compound, symmetry, case, functional, remark, result
C5H8N4O4, Cc, at 2 GPa, rVV10, without LO-TO splitting, highest Γ-point phonon frequency 3451 cm^-1
hexagonal intermetallic Fe₆GaSn, "P-6m2, #187", -, revTPSS, -, DOS within ~0.2 eV of E_F 0.640 states/eV per atom; degree of spin polarisation around E_F -21.13 %; maximum atom-resolved spin moment 2.330 μB
tetragonal ordered Nb₀.₃₇₅Ta₀.₆₂₅, "P4/mmm, #123", -, WC, -, DOS within ~0.2 eV of E_F 1.402 states/eV per atom
hexagonal titanium tantalum carbide Ti₂TaC, "P6₃/mmc, #194", -, HSE06 hybrid DFT, doubtful: the cell is unstable against strain in DFT, C44 31.58 GPa; ν_VRH 0.347; polycrystalline longitudinal sound velocity 5.622 km/s; transverse acoustic velocity v_T in polycrystalline form 2.718 km/s; θ_D^el 375.7 K
rhombohedral zirconium cobalt nickel silicide Zr₂CoNiSi₂, "R-3m, #166", -, MGGAC, -, DOS within ~0.2 eV of E_F 0.711 states/eV per atom
monoclinic intermetallic Ag₇Zn₃, "C2/m, #12", "under biaxial strain of -3% in the (001) plane, other dimensions fixed", PET-OMAD-S (machine-learned potential), -, "strain energy per atom 23.27 meV/atom; average in-plane normal stress (+ tensile, − compressive) -8.532 GPa"
trigonal CrNb₅C₃N₃, "P3m1, #156", -, HSE06 hybrid DFT, -, calculated E_gap 0.00 eV
tetragonal sodium lithium molybdenum oxide NaLiMoO₄, "I-4, #82", -, RPA@r2SCAN, -, ΔE_f -2.11 eV/atom